When a vacancy of O next to a vacancy of O in HfO2 (Pca21) (charge -1, spin 1/2, on the O site with 4 Hf at a mean 2.18 Å and the O site with 4 Hf at a mean 2.18 Å, about C1 symmetry, nucleus: Hf with 5 O at 2.10 to 2.23 Å, with the most spin) is calculated with HSE06 (remark: hardly checked against measurements for such a metal; this charge is never the stable one; the electron may be partly the host's own; the orbital term is left out, and may be large; the isotropic part lacks core polarization), the ¹⁷⁷Hf HFC principal value A$_{ii}$ (lowest in magnitude) is -9.82 MHz, the principal component of A(¹⁷⁷Hf) with the second-largest magnitude is -19.2 MHz and the largest-magnitude principal value of the ¹⁷⁷Hf hyperfine tensor is -33.5 MHz.